Simulation summary

| compound | space group | theory | result |
|---|---|---|---|
| monoclinic C₉H₁₁FN₂O₅ | No. 4 | r2SCAN+rVV10 | average Bader volume per C atom 6.8 Å3; average Bader volume per H atom 4.9 Å3; average Bader volume per O atom 16.1 Å3; average Bader volume per N atom 12.6 Å3; average Bader volume per F atom 15.2 Å3 |
| monoclinic La₆RhSe₃S₂ | No. 12 | r2SCAN+rVV10 | average Bader volume per La atom 22.9 Å3; average Bader volume per Rh atom 31.9 Å3; average Bader volume per Se atom 32.6 Å3; average Bader volume per S atom 28.4 Å3 |
| tetragonal Ag₂Au₉Sb | No. 123 | r2SCAN | average Bader volume per Ag atom 15.2 Å3; average Bader volume per Au atom 18.6 Å3; average Bader volume per Sb atom 19.2 Å3 |
| tetragonal Ti₅GaSb₂ | No. 140 | r2SCAN | average Bader volume per Ti atom 12.7 Å3; average Bader volume per Ga atom 20.7 Å3; average Bader volume per Sb atom 28.4 Å3 |
| NaC6O2Br4 | P21/c | r2SCAN+rVV10 | average Bader volume per Na atom 9.3 Å3; average Bader volume per C atom 8.4 Å3; average Bader volume per O atom 17.3 Å3; average Bader volume per Br atom 32.7 Å3 |
| SrCaNiWO6 | Pc | r2SCAN+U | average Bader volume per Sr atom 15.1 Å3; average Bader volume per Ca atom 11.8 Å3; average Bader volume per Ni atom 8.7 Å3; average Bader volume per W atom 8.4 Å3; average Bader volume per O atom 12.6 Å3 |
| triclinic Mn₃Cr₃V₂O₁₆ | No. 1 | r2SCAN+U | average Bader volume per Mn atom 6.9 Å3; average Bader volume per Cr atom 7.4 Å3; average Bader volume per V atom 6.4 Å3; average Bader volume per O atom 12.2 Å3 |
| CsK2GaBi2 | Ibam | r2SCAN+rVV10 | average Bader volume per Cs atom 46.3 Å3; average Bader volume per K atom 26.5 Å3; average Bader volume per Ga atom 22.3 Å3; average Bader volume per Bi atom 64.0 Å3 |
| C8H12FeN2O4S | Pmc21 | r2SCAN+rVV10 | average Bader volume per N atom 12.1 Å3; average Bader volume per H atom 5.8 Å3; average Bader volume per Fe atom 10.0 Å3; average Bader volume per C atom 10.4 Å3; average Bader volume per O atom 15.0 Å3; average Bader volume per S atom 3.5 Å3 |
| HfTi2C3 | P-3m1 | r2SCAN | average Bader volume per Hf atom 10.7 Å3; average Bader volume per Ti atom 8.0 Å3; average Bader volume per C atom 13.0 Å3 |
| hexagonal Ca₆RuGa₂ | No. 189 | r2SCAN | average Bader volume per Ca atom 17.1 Å3; average Bader volume per Ru atom 49.4 Å3; average Bader volume per Ga atom 49.7 Å3 |
| orthorhombic HfRhCu | No. 63 | r2SCAN | average Bader volume per Hf atom 13.6 Å3; average Bader volume per Rh atom 20.3 Å3; average Bader volume per Cu atom 13.5 Å3 |
| tetragonal Mg₅Ag | No. 123 | r2SCAN | average Bader volume per Mg atom 18.0 Å3; average Bader volume per Ag atom 36.0 Å3 |
| B20-type MnGe | - | r2SCAN | average Bader volume per Mn atom 11.8 Å3; average Bader volume per Ge atom 16.8 Å3 |
| Mg2CuZn3 | P63/mmc | r2SCAN | average Bader volume per Mg atom 6.4 Å3; average Bader volume per Cu atom 20.3 Å3; average Bader volume per Zn atom 19.7 Å3 |
| Mg3MnI8 | R-3m | r2SCAN+U+rVV10 | average Bader volume per Mg atom 6.5 Å3; average Bader volume per Mn atom 13.6 Å3; average Bader volume per I atom 47.1 Å3 |
| monoclinic Sc₆SiSe₂S₃ | No. 12 | r2SCAN | average Bader volume per Sc atom 11.1 Å3; average Bader volume per Si atom 28.8 Å3; average Bader volume per Se atom 28.4 Å3; average Bader volume per S atom 25.6 Å3 |
| HfMn6Si6 | P6/mmm | r2SCAN | average Bader volume per Hf atom 13.0 Å3; average Bader volume per Mn atom 10.9 Å3; average Bader volume per Si atom 14.8 Å3 |
| orthorhombic AgGeO₃ | No. 51 | r2SCAN+rVV10 | average Bader volume per Ag atom 16.3 Å3; average Bader volume per Ge atom 8.0 Å3; average Bader volume per O atom 13.2 Å3 |
| orthorhombic Na₂(NH₃)₃BC₃N₃ | No. 36 | r2SCAN+rVV10 | average Bader volume per Na atom 8.8 Å3; average Bader volume per B atom 5.6 Å3; average Bader volume per C atom 13.2 Å3; average Bader volume per N atom 20.8 Å3; average Bader volume per H atom 4.4 Å3 |
| tetragonal BaYB₁₂ | No. 123 | r2SCAN | average Bader volume per Ba atom 21.3 Å3; average Bader volume per Y atom 15.4 Å3; average Bader volume per B atom 9.1 Å3 |
| orthorhombic Ba₃Pd₄Sn₄ | No. 71 | r2SCAN | average Bader volume per Ba atom 27.7 Å3; average Bader volume per Pd atom 27.1 Å3; average Bader volume per Sn atom 28.0 Å3 |
| hexagonal CaYPd₆ | No. 187 | r2SCAN | average Bader volume per Ca atom 11.5 Å3; average Bader volume per Y atom 13.5 Å3; average Bader volume per Pd atom 18.9 Å3 |
| RaY2Si2O7F2 | P-1 | r2SCAN | average Bader volume per Ra atom 26.5 Å3; average Bader volume per Y atom 12.3 Å3; average Bader volume per Si atom 2.8 Å3; average Bader volume per O atom 15.1 Å3; average Bader volume per F atom 14.7 Å3 |